First-principles data

We ran GGA-PBEsol on Ga at the coincidence interface of Mo(110) with TiN(001) (one solute atom per 0.84 nm², matched at 12:10 surface cells, rotated by 26.2°, TiN strained by -1.9% and -4.1%) (remark: not checked against measurements; an idealized interface, with no sites tried inside the TiN) and found that its segregation energy at the most stable site, relative to a substitutional site in bulk Mo (negative = favorable segregation) is -0.66 eV.
We ran rev-vdW-DF2 on the band of the O-H stretch of weakly hydrogen-bonded OH bonded to Si (one mode per cell) at the reacting site after the step Si-O-H* + HfCl4 → Si-O-HfCl3* + HCl (earlier: SiCl4 binds at O-H and loses Cl as HCl, then H2O replaces the grafted group's Cl with OH, releasing HCl (three times)) on alpha-cristobalite SiO2 (101) surface carrying 4.9 × 10¹⁴ single silanols/cm² (in-plane cell area of 1.6 nm²) (remark: such values missed their lab check in r2SCAN+rVV10; the product may have lower forms) and found that its wave number (harmonic) is 3455 cm^-1.
When the gas-phase dissociative ionization e⁻ + ScCp2H → ScCp2 + H⁺ + 2 e⁻ is calculated with r2SCAN-D4//ωB97X-D3(BJ) (remark: not checked against measurements), the thermochemical threshold at 0 K is 16.42 eV.
When N on C's site next to a vacancy of Si in 4H-SiC [P63mc] (on the hexagonal site of C and the quasi-cubic site of Si, net spin 2 μB at charge -1 and 1 μB at charge -2) is calculated with r2SCAN meta-GGA (remark: such energies were too low in their lab check), the E_em for electron capture at q = -1 (vertical, if radiative) is 0.39 eV, the vertical excitation energy from the defect level to the CBM, initial charge state -2 is 0.94 eV, the vertical emission energy for recombination of a valence band hole with the defect in charge state -2 is 1.66 eV and the vertical optical ionization energy, hole to the valence band, initial charge state -1 is 2.22 eV.
When near-interface Ge dangling bond (back bonds: 2 Ge, 1 O) in Al2O3 on Ge(001) (0.9 Å into the Ge from interface 1, the upper (001) face of Ge against Al2O3, total charge 0, reaction: Ge• + HF → Ge-F + H) is calculated with r2SCAN meta-GGA (remark: one path at one site in one model; not checked against measurements), the reaction energy at infinite separation of reactants and products is 0.90 eV.
We ran r2SCAN + Landauer transport on Ru substituting for Si at the (113) twin boundary in C54 TiSi2 (1.4 solute atoms per nm², with a the shortest axis and c the longest) (remark: this method missed its lab check on pure metals' clean boundaries; the solute changed the boundary's structure; may not be converged) and found that its excess specific resistance relative to the clean boundary is 0.24 fΩ m², its area-normalized resistance is 1.92 fΩ m², its mean electron reflectance is 53.5 % and its area-normalized Landauer conductance is 0.2793 ×10¹⁵ S/m².
When the reaction Si-CH3 + CH3OH → Si-OCH3 + CH4 of one molecule with one Si-CH3 bond in hydrogenated amorphous silicon carbide (a-SiC:H, 42 at.% H, Si40C44H60 cell) (at a representative 1.88 Å Si–C bond, with the attacked Si coordinated by 4 C, and the leaving C by 3 H and 1 Si at 106°, 108° and 120° to that bond) is calculated with transition-state theory on r2SCAN+rVV10 (remark: not checked against measurements; the glass is a bond-switching model; no tunnelling or back reaction), the log10 of the frequency factor in s⁻¹ at 900 °C, zero-point term included is 13.8.
When a Mo atom (bonded to 2 O and 2 Cl, and to 2 N of the surface) of intact adsorbed MoO2Cl2 on AlN(10-10) with one NH2 adsorbed at each top-layer Al site and one H at each top-layer N site (surface coverage 1.08 nm⁻²) is calculated with r2SCAN ΔSCF on r2SCAN+rVV10 geometries (remark: its lab check passed, but had no case like this; its calibration, in a metal, may not carry over; less sure, as electrons probably drifted into a level that the hole pulls down; functionals disagree widely; less sure for a transition metal in a compound), the Mo 3d5/2 core ionization energy (relative to the vacuum level of the surface with no adsorbate, calibrated using one experimental peak) is 236.13 eV.
We ran rev-vdW-DF2 on the elementary step SiHCl3* → SiCl3* + H* on the Ni/Si-terminated NiSi(111) surface precovered by 1.3 iPr-amd nm⁻² (1.54 nm² cell, iPr-amd: N,N'-diisopropylacetamidinate) (remark: this method missed its lab check on clean surfaces' barriers; the layer rearranges into a higher form than its reference, and a lower one may exist) and found that its forward activation barrier from the adsorbed reactant is 0.53 eV and its saddle-point energy with respect to the gaseous reactant is 0.05 eV.
When Ge impurity in orthorhombic dinickel silicide (Ni2Si) [Pnma] (rich limits from the elemental reference phases or the onset of spontaneous vacancy formation, neglecting secondary compound phases) is calculated with RPBE on r2SCAN geometries (remark: the same calculation in r2SCAN missed its lab check), the Q (V_Ni mechanism, equilibrium, Ni-rich, from the most stable site) is 5.07 eV and the equilibrium E_a for Ni-vacancy-assisted diffusion from the ground-state site, Si-rich is 1.98 eV.
We ran r2SCAN meta-GGA on a hydrogen interstitial defect paired with a zirconium vacancy defect (H_i–Vac_Zr) in zircon (ZrSiO4) (charge -1, C1 symmetry, local vibrational mode: the 2nd highest of 3, mainly a stretch of Si-O, in a phonon gap) (remark: its lab check passed, but had no case like this) and found that its wave number within the harmonic approximation is 766 cm^-1, its harmonic vibrational frequency with ¹⁸O substituted for ¹⁶O at the defect O atom is 741 cm^-1 and its harmonic LVM frequency ω with one ³⁰Si instead of ²⁸Si at a distance of 1.71 Å from the defect O atom is 759 cm^-1.
We ran r2SCAN+rVV10 with PBEsol's Born charges and ε∞ on perovskite LaLuO3 ((110) film at +2% biaxial strain, space group Pnma, pseudocubic axes a ≤ b, single domain at 0 K and fixed strain) (remark: not checked against measurements) and found that its lowest principal static dielectric constant is 25.9, its middle eigenvalue of ε_static is 28.9 and its largest principal zero-frequency dielectric constant is 34.4.